{"compound": "Mg3HgS4", "space_group": "P-43m", "system": "at 1 GPa", "method": "PBEsol+D3(BJ)", "calculated energy gap [eV]": 2.0}
{"compound": "TiRh5", "space_group": "Cmmm", "system": "+2% uniaxial strain along [001]", "method": "r2SCAN meta-GGA", "unit-cell parameter a [angstrom]": 3.775, "cell parameter along the b axis [angstrom]": 11.43, "c-axis length [angstrom]": 3.890, "density [g cm⁻³]": 11.12, "mean NN distance [angstrom]": 2.665, "distance from titanium to the closest atom in its first coordination shell [angstrom]": 2.656}
{"compound": "Ca4N2ClI", "space_group": "R-3m, No. 166", "method": "r2SCAN+D4", "cell volume per atom [Å³/atom]": 21}
{"compound": "YScIrNi", "space_group": "F-43m, No. 216", "method": "r2SCAN meta-GGA", "unit-cell parameter a [angstrom]": 6.592, "density [g cm⁻³]": 8.922, "mean NN distance [angstrom]": 2.854}
{"compound": "Fe6CoNi3", "space_group": "Amm2, No. 38", "method": "PET-OMat-S (machine-learned potential)", "remark": "doubtful: the cell and its end members may not have kept one structure", "mixing enthalpy with respect to Fmmm Fe3Co2 and Fmmm Fe3Ni2 [meV/atom]": 21.73}
{"compound": "In2SnS", "space_group": "I-42d, No. 122", "system": "fixed In2SnSe cell", "method": "N12", "calculated energy gap [eV]": 0.0}
{"compound": "Cs6Au2IBr3", "space_group": "C2", "method": "PET-OMat-S (machine-learned potential)", "cell volume per atom [Å³/atom]": 53}
{"compound": "TiPt6Pd", "space_group": "P4/mmm", "system": "at 5 GPa", "method": "r2SCAN meta-GGA", "relative change in volume ΔV/V_0 [%]": -1.873}
{"compound": "NaLiH4O2BrI", "space_group": "Pm, No. 6", "system": "external pressure of 8 GPa", "method": "r2SCAN meta-GGA", "unit-cell parameter a [angstrom]": 5.128, "cell parameter along the b axis [angstrom]": 4.031, "c-axis length [angstrom]": 6.045, "density [g cm⁻³]": 3.632, "mean NN distance [angstrom]": 1.455, "distance from lithium to the closest atom in its first coordination shell [angstrom]": 1.891}
{"compound": "ScCa2BiO6", "space_group": "R3", "method": "DD-RSH-CAM", "calculated E_g^dir [eV]": 5.264}
{"compound": "Hf2H4SeS3", "space_group": "Cm, No. 8", "method": "rVV10", "remark": "doubtful", "hole effective mass (harmonic mean over directions) [m0]": 0.344}
{"compound": "GaS", "space_group": "R-3m, No. 166", "method": "HSE06+D3(BJ)", "remark": "doubtful: it includes the strain energy of another functional's geometry", "formation energy [eV per atom]": -0.8, "measured": "GaS (P63/mmc): formation enthalpy = -50 kcal/mol (298 K)"}